{"compound": "CrW3C2N2", "space_group": "Fmm2", "system": "Cr(W)^× center (next to 4 C and 2 N), -2.4% biaxial epitaxial strain on (001) (ordered-phase indexing), 24-atom simulation cell", "method": "PBEsol", "average outward breathing displacement of the defect's nearest neighbours [angstrom]": -0.037, "max. displacement of host atoms [angstrom]": 0.040}
{"compound": "Ge2N2O(010)", "space_group": "Cmc21", "system": "8.8 Å thick film", "method": "WC", "remark": "doubtful: it includes the strain energy of another functional's geometry", "surface energy γ [J/m²]": 1.53}